formula & space group & theory & result \\
\hline
trigonal GaInN$_3$Sc & P3m1, No. 156 & GW (G0W0 from PBE) & calculated lowest direct bandgap 2.283 eV \\
trigonal AlCoCu & P3m1, No. 156 & PBEsol & unit-cell parameter a 2.630 Å; unit-cell edge length c 5.991 Å; ρ$_{calc}$ 6.915 g/cc; nearest-neighbor distance averaged over all atoms 2.460 Å \\